Computed values

With HSE06, we obtain for an N atom (bonded to 3 Si at 1.63 to 1.80 Å; 3.8 Å from the defect's centre; 4.1 Å into the amorphous Si3N4 from the interface at the Ga face (0001) of GaN) at an N vacancy (charge -1; 5.5 Å into the amorphous Si3N4 from the interface at the Ga face (0001) of GaN) in a stack of GaN capped with Si3N4 on its polar surfaces (remark: one small model of the interface; includes a wider rearrangement of the stack; atoms move off their sites; a bond of the stack has broken) a ground-state intrinsic atomic orbital charge q_IAO of N of -1.14 e.